Computed values

amorphous InGaZnO4 quenched at 3 K/ps, In atom (bonded to 5 O; 3.66 Å from the defect) at an O vacancy (charge +2; the missing O was bonded to 1 Ga and 2 Zn; nearest metals Zn at 2.1 Å, Ga at 2.1 Å, Zn at 2.9 Å, In at 2.9 Å and Ga at 3.1 Å) by HSE06 on r2SCAN geometries (remark: such values missed their lab check, which had only other elements; a learned potential made the glass; includes a lasting rearrangement of the glass) → ¹¹⁵In NMR quadrupolar coupling parameter C_Q 277 MHz
amorphous In-Ga-Zn oxide (In:Ga:Zn = 1:3:6), In atom (bonded to 5 O; 3.82 Å from the defect) at interstitial H (charge -1; as H on metal; nearest metals Zn at 1.7 Å, Zn at 1.8 Å, Zn at 1.9 Å, Zn at 2.4 Å and Ga at 3.1 Å) by DFT (r2SCAN) (remark: such values missed their lab check, which had only other elements; a learned potential made the glass; usually not the lowest form at this charge; includes a lasting rearrangement of the glass) → ¹¹⁵In NMR quadrupolar coupling parameter C_Q -377 MHz, η (EFG) 0.83
amorphous In-Zn oxide (In:Zn = 2:1), In atom (bonded to 6 O; 2.71 Å from the defect) at interstitial H (charge +1; as a hydroxyl; nearest metals In at 2.6 Å, In at 2.7 Å, In at 2.7 Å, Zn at 2.8 Å and In at 2.9 Å) by DFT (r2SCAN) (remark: such values missed their lab check, which had only other elements; a learned potential made the glass; includes a lasting rearrangement of the glass) → ¹¹⁵In NMR quadrupolar coupling parameter C_Q 99 MHz, η (EFG) 0.76
amorphous In-Ga oxide (In:Ga = 1:2), In atom (bonded to 5 O; to 6 O without the defect; 3.32 Å from the defect) at an O vacancy (charge 0; the missing O was bonded to 1 In and 2 Ga; nearest metals In at 1.7 Å, Ga at 1.8 Å, Ga at 2.8 Å, Ga at 3.1 Å and In at 3.3 Å) by DFT (r2SCAN) (remark: such values missed their lab check, which had only other elements; a learned potential made the glass; includes a lasting rearrangement of the glass) → ¹¹⁵In NMR quadrupolar coupling parameter C_Q 163 MHz, η (EFG) 0.38
amorphous In-Ga-O with In:Ga = 2:1, In atom (bonded to 5 O; 2.57 Å from the defect) at interstitial H (charge -1; as a hydroxyl; nearest metals Ga at 2.5 Å, In at 2.6 Å, In at 2.7 Å, Ga at 2.8 Å and In at 3.5 Å) by DFT (r2SCAN) (remark: such values missed their lab check, which had only other elements; a learned potential made the glass; it may ionize in a larger cell; metals trap two of the electrons, and in HSE06 such forms are almost never as stable as charge +1) → ¹¹⁵In NMR quadrupolar coupling parameter C_Q -197 MHz, η (EFG) 0.89
amorphous In-Zn oxide (In:Zn = 5:1), In atom (bonded to 5 O; to 6 O without the defect; 2.38 Å from the defect) at an O vacancy (charge +2; the missing O was bonded to 3 In; nearest metals In at 2.3 Å, In at 2.4 Å, In at 2.4 Å, In at 3.2 Å and In at 3.5 Å) by LAK on r2SCAN geometries (remark: such values missed their lab check, which had only other elements; a learned potential made the glass) → ¹¹⁵In NMR quadrupolar coupling parameter C_Q 218 MHz
amorphous In-Ga-Zn oxide (In:Ga:Zn = 3:1:1), In atom (bonded to 6 O; 3.61 Å from the defect) at an O vacancy (charge +2; the missing O was bonded to 4 In; nearest metals In at 2.2 Å, In at 2.6 Å, In at 2.7 Å, In at 3.1 Å and In at 3.6 Å) by LAK on r2SCAN geometries (remark: such values missed their lab check, which had only other elements; a learned potential made the glass) → ¹¹⁵In NMR quadrupolar coupling parameter C_Q 148 MHz
amorphous mixed oxide of indium, gallium and zinc in the atomic proportions 10:1:1, In atom (with a share of the trapped electrons; neighbours O at 2.15, 2.16, 2.26 and 2.28 Å; nearest metal In at 3.10 Å; 4.09 Å from the defect) at interstitial H (charge -1; as a hydroxyl; nearest metals In at 2.7 Å, In at 2.8 Å, Zn at 2.9 Å, In at 3.2 Å and In at 3.3 Å) by LAK on r2SCAN geometries (remark: such values missed their lab check, which had only other elements; a learned potential made the glass; it may ionize in a larger cell; metals trap two of the electrons, and in HSE06 such forms are almost never as stable as charge +1) → ¹¹⁵In NMR quadrupolar coupling parameter C_Q -187 MHz, η (EFG) 0.55
amorphous In-Ga-O with In:Ga = 1:1, In atom (bonded to 5 O; 3.45 Å from the defect) at an O vacancy with one H 2.1 Å away (charge -1; as H on metal; the missing O was bonded to 1 In and 2 Ga; the metals nearest to the vacant site are Ga at 1.4 Å, In at 1.7 Å, Ga at 2.5 Å, Ga at 3.4 Å and Ga at 3.4 Å) by DFT (r2SCAN) (remark: such values missed their lab check, which had only other elements; a learned potential made the glass; the structure isn't a minimum in HSE06; metals trap two of the electrons, and in HSE06 such forms are almost never as stable as charge +1) → ¹¹⁵In NMR quadrupolar coupling parameter C_Q -230 MHz, η (EFG) 0.89
amorphous In-Ga-O with In:Ga = 3:1, In atom (bonded to 6 O; 3.40 Å from the defect) at an O vacancy holding one H (charge +1; as H on metal; the missing O was bonded to 4 In; nearest metals In at 2.0 Å, In at 2.2 Å, In at 2.4 Å, In at 2.6 Å and In at 3.3 Å) by DFT (r2SCAN) (remark: such values missed their lab check, which had only other elements; a learned potential made the glass; the sign means little, as η is near 1) → ¹¹⁵In NMR quadrupolar coupling parameter C_Q -147 MHz, η (EFG) 0.93
amorphous In-Ga-Zn oxide (In:Ga:Zn = 3:2:1), In atom (bonded to 6 O; 2.95 Å from the defect) at interstitial H (charge +1; as a hydroxyl; nearest metals Ga at 2.4 Å, In at 2.5 Å, In at 2.8 Å, In at 2.9 Å and In at 3.0 Å) by LAK on r2SCAN geometries (remark: such values missed their lab check, which had only other elements; a learned potential made the glass) → ¹¹⁵In NMR quadrupolar coupling parameter C_Q -307 MHz
amorphous In-Ga-O with In:Ga = 1:5, In atom (bonded to 6 O; 3.57 Å from the defect) at interstitial H (charge -1; as H on metal; nearest metals Ga at 1.5 Å, Ga at 2.7 Å, Ga at 2.8 Å, Ga at 2.9 Å and Ga at 3.1 Å) by LAK on r2SCAN geometries (remark: such values missed their lab check, which had only other elements; a learned potential made the glass; usually not the lowest form at this charge) → ¹¹⁵In NMR quadrupolar coupling parameter C_Q 274 MHz
amorphous In2O3, In atom (bonded to 5 O at 2.07 to 2.28 Å), undefected host, quenched structure no. 6 by DFT (r2SCAN) (remark: such values missed their lab check, which had only other elements; a learned potential made the glass) → ¹¹⁵In NMR quadrupolar coupling parameter C_Q -191 MHz, η (EFG) 0.44
amorphous mixed oxide of indium, gallium and zinc in the atomic proportions 5:1:6, In atom (bonded to 5 O; 3.63 Å from the defect) at an O vacancy holding two H (charge 0; as two H on metals; the missing O was bonded to 1 In and 2 Zn; nearest metals Zn at 1.9 Å, In at 2.1 Å, Zn at 2.1 Å, Zn at 2.8 Å and Zn at 3.0 Å) by LAK on r2SCAN geometries (remark: such values missed their lab check, which had only other elements; a learned potential made the glass; includes a lasting rearrangement of the glass) → ¹¹⁵In NMR quadrupolar coupling parameter C_Q 277 MHz
amorphous mixed oxide of indium, gallium and zinc in the atomic proportions 4:2:3, In atom (bonded to 5 O; 2.60 Å from the defect) at an O vacancy holding two H (charge 0; as two H on metals; the missing O was bonded to 1 In, 1 Ga and 2 Zn; nearest metals Ga at 1.6 Å, Zn at 1.9 Å, In at 2.5 Å, Zn at 2.7 Å and Zn at 3.4 Å) by HSE06 on r2SCAN geometries (remark: such values missed their lab check, which had only other elements; a learned potential made the glass) → ¹¹⁵In NMR quadrupolar coupling parameter C_Q 166 MHz
amorphous In-Ga-Zn oxide (In:Ga:Zn = 2:3:1), In atom (bonded to 5 O; 3.11 Å from the defect) at interstitial H (charge +1; as a hydroxyl; nearest metals Ga at 2.3 Å, Ga at 2.6 Å, In at 2.6 Å, In at 3.0 Å and Ga at 3.0 Å) by DFT (r2SCAN) (remark: such values missed their lab check, which had only other elements; a learned potential made the glass) → ¹¹⁵In NMR quadrupolar coupling parameter C_Q 167 MHz, η (EFG) 0.73
amorphous In-Ga-Zn oxide (In:Ga:Zn = 1:2:1), In atom (bonded to 6 O at 2.08 to 2.34 Å), defect-free, quenched sample 6 by HSE06 on r2SCAN geometries (remark: such values missed their lab check, which had only other elements; a learned potential made the glass) → ¹¹⁵In NMR quadrupolar coupling parameter C_Q 219 MHz
amorphous mixed oxide of indium, gallium and zinc in the atomic proportions 4:1:1, In atom (bonded to 5 O at 2.02 to 2.23 Å), undefected host, quenched structure no. 6 by HSE06 on r2SCAN geometries (remark: such values missed their lab check, which had only other elements; a learned potential made the glass; the sign means little, as η is near 1) → ¹¹⁵In NMR quadrupolar coupling parameter C_Q -173 MHz
amorphous mixed oxide of indium, gallium and zinc in the atomic proportions 1:4:1, In atom (bonded to 5 O; 3.73 Å from the defect) at an O vacancy holding one H (charge -1; as H on metal; the missing O was bonded to 2 Ga; nearest metals Ga at 1.9 Å, Ga at 2.3 Å, Zn at 2.6 Å, Ga at 2.9 Å and Zn at 3.0 Å) by DFT (r2SCAN) (remark: such values missed their lab check, which had only other elements; a learned potential made the glass; metals trap two of the electrons, and in HSE06 such forms are almost never as stable as charge +1) → ¹¹⁵In NMR quadrupolar coupling parameter C_Q 183 MHz, η (EFG) 0.71
amorphous mixed oxide of indium, gallium and zinc in the atomic proportions 5:1:3, In atom (bonded to 6 O; 3.48 Å from the defect) at an O vacancy (charge +2; the missing O was bonded to 2 In and 2 Zn; nearest metals Zn at 2.4 Å, In at 2.6 Å, Zn at 2.6 Å, In at 2.7 Å and In at 3.3 Å) by DFT (r2SCAN) (remark: such values missed their lab check, which had only other elements; a learned potential made the glass; includes a lasting rearrangement of the glass) → ¹¹⁵In NMR quadrupolar coupling parameter C_Q -184 MHz, η (EFG) 0.40